formula, symmetry, system, theory, remark, result
Ge1 Sc2 Se2 Te2, Pmm2, +0.75% biaxial strain parallel to (010), SevenNet-0 (machine-learned potential), -, V/N 27 A^3/atom
rhombohedral Bi2Se3, R-3m, +1% biaxial strain in the (0001) plane, GFN1-xTB (tight binding), -, strain-induced change in total energy 1.215 meV atom⁻¹; direction-averaged in-plane stress σip (positive for tension) 0.743 GPa
C1 Ga1 Pr3, Pm-3m, -, r2SCAN meta-GGA, -, magnetic moment per atom 1.3 μB per atom
Nb1 O8 Ta1 Ti2, Pnc2, -, DFT (PBEsol), -, theoretical density 6.340 g/cm³; mean nearest-neighbour (NN) spacing 1.975 Å; length of lattice vector a 4.925 Å; b lattice parameter 4.549 Å; unit cell dimension c 11.63 Å; avg. NN distance at the Ti site (6 neighbors) 1.996 Å
Pt1 S7 Se1 Sn3, R3m, +0.5% [0001] uniaxial strain, HSE06@PBE, -, calculated band-gap energy 1.5 eV
Sr2ZrTiO6, I4/m, -, DFT (PBEsol), -, theoretical density 5.339 g/cm³; mean nearest-neighbour (NN) spacing 2.099 Å; length of lattice vector a 5.619 Å; unit cell dimension c 8.085 Å; avg. NN distance at the Ti site (6 neighbors) 1.961 Å
Ag1 Li1 Nb2 O6, R3, -, DFT-LDA, -, formation energy -2.4 eV/atom
Cd4S3Te, Cm, -, Stillinger-Weber (force field), -, V/N 27 A^3/atom
Ga1 Mn1 Nd3 S7, P6_3, -, DFT (PBE), -, V/N 22 A^3/atom
TaTi2PdSi4, Pmmm, at 10 GPa, DFT (PBEsol), -, longest Si bond length in the first coordination shell 2.791 Å; volumetric strain -5.677 %
Cu5 Mg2, I4/mmm, "(001) plane strained biaxially by +3%, remaining dimensions unchanged", DFT (PBE), doubtful, strain-induced change in total energy 12.88 meV atom⁻¹
MgCdSe2, P3m1, -, DFT (PBEsol), doubtful, "mean electronic dielectric constant ε∞ 5.942; n_avg (long-wavelength limit, mean over directions) 2.438"